{"compound": "GaAs", "space_group": "F-43m", "system": "uniaxial tension along [100] superimposed on a constant hydrostatic pressure of 8 GPa, other stress components relaxed, stress and strain relative to the hydrostatic state", "method": "r2SCAN meta-GGA", "transverse strain ε⊥ orthogonal to [010] and the load under an applied tensile strain of 1% [%]": -0.4, "transverse strain ε⊥ orthogonal to [010] and the load under an applied tensile strain of 2.5% [%]": -0.9, "transverse strain ε⊥ orthogonal to [010] and the load under an applied tensile strain of 5% [%]": -1.7, "transverse strain ε⊥ orthogonal to [010] and the load under an applied tensile strain of 7.5% [%]": -2.4, "transverse strain ε⊥ orthogonal to [010] and the load under an applied tensile strain of 10% [%]": -3.1, "transverse strain ε⊥ orthogonal to [010] and the load under an applied tensile strain of 12.5% [%]": -3.7}
{"compound": "HfO2 (amorphous, 6.7 surface OH per nm²)", "system": "C atom (bonded to H, 2 C and Mg; one of 6 alike) of intact adsorbed MgCp2, 0.84 nm⁻² coverage", "method": "r2SCAN+rVV10", "remark": "one small patch, and a learned potential made the glass; partly dissociated, with a bond stretched by over 18%", "length of the C–H bond [Å]": 1.08, "smallest bonded C–C distance [Å]": 1.41, "longest C–C bond [Å]": 1.42, "length of the C–Mg bond [Å]": 2.42, "height above the topmost non-hydrogen atom of the adsorbate-free surface [Å]": 1.9}
{"compound": "Si0.5Ge0.5(100) with each Si–Ge dimer capped by OH at Si and H at Ge, alternating sides along the row", "system": "etch step (*Ge)(*GeH)(*Si)Si(OH) + HF(g) + H2O(g) → (*Ge)(*GeH)SiF(OH) + *SiH + H2O(g) (HF breaking the Si-Si back bond, with H2O as the proton's relay), Si site with initial bond lengths Si–O 1.66 Å, Si–Si 2.36 Å, Si–Ge 2.40 and 2.47 Å, cleavage of the 2.36 Å bond, 1.22 nm² surface cell", "method": "RPBE//r2SCAN+rVV10", "remark": "not checked against measurements; one random arrangement of the alloy", "E_coads (both molecules before reaction, negative when bound) [eV]": -0.61}
{"compound": "bare TiN(100) surface", "system": "reaction Ru(EtCp)(dmpd) → Ru(EtCp)* + dmpd* (Ru(EtCp)(dmpd) = (2,4-dimethylpentadienyl)(ethylcyclopentadienyl)ruthenium) at a full inhibitor layer of trimethoxy(propyl)silane (bound by Si(nPr)(OMe)3 → SiC5H13O2* + CH3O*; 1.7 per nm²), slab cell with a surface area of 1.78 nm²", "method": "r2SCAN+rVV10", "remark": "not checked against measurements; a structure isn't fully relaxed; from a constrained structure, not a true saddle; its electronic state is in doubt", "activation barrier from the adsorbed state [eV]": 5.18}
{"compound": "bare W(110)", "system": "inhibitor layer of benzotriazole (bound by benzotriazole → C6H5N3*), 1.48 nm² cell", "method": "RPBE//r2SCAN+rVV10", "remark": "r2SCAN+rVV10 missed its lab check on layers' densities and losses; sensitive to the site", "saturated surface coverage, with filling stopped when sites run out or the energy gain per further molecule is more than 2.0 eV below that of the first [molecules per nm²]": 2.0}
{"compound": "amorphous Ga2O3", "system": "one H2 molecule, at one cell's lowest site, centred 2.31 Å from the nearest atom of the undisturbed glass, closest contact H to O 2.18 Å", "method": "rev-vdW-DF2 on r2SCAN+rVV10 geometries", "remark": "not checked against measurements; a learned potential made the glass; for the intact gas, which may also react with the glass; a lower site may be missing", "E(host + dissolved gas) − E(host) − E(free gas) [eV]": 0.37}
{"compound": "amorphous In-Ga-Zn-O (In:Ga:Zn = 1:3:6)", "system": "O atom (bonded to 1 In and 2 Ga; to 1 In, 2 Ga and 1 Zn without the defect; 1.99 Å from the defect) at an O vacancy (charge +2; the missing O was bonded to 2 In, 1 Ga and 1 Zn; nearest metals In at 2.0 Å, Zn at 2.2 Å, Ga at 2.3 Å, In at 2.7 Å and Zn at 3.3 Å)", "method": "r2SCAN meta-GGA", "remark": "such values missed their lab check; a learned potential made the glass; includes a lasting rearrangement of the glass", "electric quadrupole coupling constant C_Q of the O-17 nucleus [MHz]": 5.30, "EFG asymmetry parameter η": 0.31}
{"compound": "attack of aqueous NH3 on SiH(SiH3)2–H (molecular model of Si) with Si–H bond rupture", "system": "direct mechanism with no adduct intermediate, 3 additional explicit waters, etchant concentration 1 mol/L", "method": "r2SCAN-D4/SMD//B3LYP-D4", "remark": "this method missed its lab check", "Gibbs free energy of association of the separated reactants into the reactant complex at 25 °C [kJ mol⁻¹]": 29.0, "relative free energy of the post-cleavage intermediate carrying a new group on its center (25 °C, sum of isolated reactants set to zero) [kJ mol⁻¹]": 143.2, "Gibbs free energy of the product complex relative to the separated reactants at 25 °C [kJ mol⁻¹]": 20.5}